orthorhombic Ta6NbMo (Cmmm, #65), neutral interstitial C (C_i), pure-element reservoirs, 32-atom supercell
functional: rev-vdW-DF2
remark: doubtful: it includes the strain energy of another functional's geometry
energy of formation: -1.10 eV

Ta2NbW2Mo4 (C2/m)
functional: PET-OMat-S (machine-learned potential)
remark: without LO-TO splitting
ω_max(Γ): 250 cm⁻¹

orthorhombic Sc2InF7 (Cmmm, #65)
functional: PBEsol
50th-percentile optical transition energy: 8.141 eV

monoclinic AlNbO4 (C2/m), (001) surface, 6.2 Å film
functional: PBEsol
computed minimum direct band gap: 3.749 eV

triclinic Cd2CuP2O8 (P-1, #2), (001) surface, 13.0 Å slab
functional: HISS
largest atomic spin magnetic moment: 0.798 μB

orthorhombic BaMg2S3 (Immm, #71), Se at the S position (Se_S) (6-fold site), 1 of 27 replaced
functional: r2SCAN+SOC
remark: doubtful: it includes the strain energy of another functional's geometry
substitution energy E_sub: 0.33 eV

SrCaI4 (P2/m), sheet, 2 layers
functional: HISS+SOC
valence band maximum below the vacuum level: 7.45 eV

trigonal Ru3Co6Cu5 (P3m1, #156)
functional: PBEsol
remark: doubtful
elastic tensor component C13: 131.6 GPa
elastic tensor component C33: 375.4 GPa
elastic tensor component C44: 73.48 GPa
largest atomic spin magnetic moment: 1.635 μB
polycrystalline Poisson's ratio ν (Hill average): 0.322

trigonal Y3Pt2Au3 (P31m, #157)
functional: AM05+U
DOS near EF (about ±0.4 eV): 0.561 states/eV per atom

monoclinic NaSeAsS (Cc, #9), neutral As vacancy (V_As), pure-element reservoirs, 32-atom supercell
functional: PBEsol
remark: doubtful
energy of formation: 1.65 eV

triclinic MnBi2Te4 (P-1, #2), Ti at the Bi position (Ti_Bi) (6-fold site), 1 of 8 replaced
functional: PBEsol
remark: not the ground state; doubtful: the moment doesn't fit the electron count, so bands are partly filled on this k-mesh
total spin magnetic moment of the cell: 20.84 μB
largest atomic spin magnetic moment: 4.288 μB

Ca2Ni12P7 (P-6), Mg substituting for Ca (15-fold site), 1 in 4
functional: r2SCAN+SOC
DOS near EF (about ±0.4 eV): 0.524 states/eV per atom

trigonal HgZn5Se3Te3 (P3m1, #156), neutral Te self-interstitial (Te_i), supercell size: 36 atoms
functional: HSE06
computed largest gap near EF: 1.404 eV
computed electronic gap between occupied and empty levels: 1.404 eV

RbBaBr3 (Pmmn), (100) surface, 12.2 Å film
functional: vdW-DF3-opt2
conduction band minimum below the vacuum level: 1.98 eV

cubic InNiSb (F-43m, #216), (110) surface, 6.6 Å slab
functional: r2SCAN
average distance from each atom to its closest neighbor: 2.625 Å
film thickness (nucleus to nucleus): 4.621 Å
shortest interatomic distance d_min: 2.543 Å

hexagonal TaAs (P6_3/mmc, #194), (10-10) surface, 8.7 Å slab
functional: r2SCAN
DOS near EF (about ±0.2 eV): 0.654 states/eV per atom